Calculated properties

At the HSE06 level, rubidium copper gold carbide (Rb2CuAuC4) in Pmmm (remark: without LO-TO splitting) shows a highest zone-center phonon frequency of 2081 cm⁻¹.